Q: What does vdW-DF2 give for Tl substituting for Ga ($\mathrm{Tl_{Ga}}$) in LaPdGaAl in R3m, rhombohedral (substitution level 1/8) (remark: doubtful: it includes the strain energy of another functional's geometry)?
A: The substitution energy E$_{sub}$ is 1.00 eV.

Q: What does DFT (LDA) give for Bi substituting for Ge ($\mathrm{Bi_{Ge}}$) in Ni$_{9}$Ge$_{2}$As in P4/mmm, tetragonal (substitution level 1/8) (remark: doubtful: it includes the strain energy of another functional's geometry)?
A: The substitution energy E$_{sub}$ is 2.54 eV.

Q: What does MACE-MPA-0 (machine-learned potential) give for Ag substituting for Si ($\mathrm{Ag_{Si}}$) in Fe$_{5}$B$_{2}$Si in I4/mcm, tetragonal (substitution level 1/4)?
A: The substitution energy E$_{sub}$ is 3.92 eV.

Task: estimate the TPSS result for I substituting for S ($\mathrm{I_{S}}$) in galena (PbS) (substitution level 1/16) (remark: doubtful: it includes the strain energy of another functional's geometry).
Answer: substitution energy E$_{sub}$ 1.07 eV

Q: What does r²SCAN-L give for Au substituting for Al ($\mathrm{Au_{Al}}$) (next to 10 Al and 2 Mo) in MoAl$_{5}$ in C2/c, monoclinic (substitution level 1/30) (remark: doubtful: it includes the strain energy of another functional's geometry)?
A: The substitution energy E$_{sub}$ is -0.06 eV.

Q: What does DFT (r2SCAN) give for C substituting for Zn ($\mathrm{C_{Zn}}$) in gahnite (ZnAl$_{2}$O$_{4}$) (substitution level 1/8)?
A: The substitution energy E$_{sub}$ is 7.48 eV.

Task: estimate the hybrid DFT (HSE06) result for Se substituting for I ($\mathrm{Se_{I}}$) (site 2 of 2) in a sheet of Bi$_{2}$STeI$_{2}$ (substitution level 1/12) (remark: doubtful: it includes the strain energy of another functional's geometry).
Answer: substitution energy E$_{sub}$ 1.53 eV

Task: estimate the optB88-vdW result for Sn substituting for Mg ($\mathrm{Sn_{Mg}}$) in MgRhSb in F-43m, cubic (substitution level 1/8) (remark: doubtful: it includes the strain energy of another functional's geometry).
Answer: substitution energy E$_{sub}$ 0.53 eV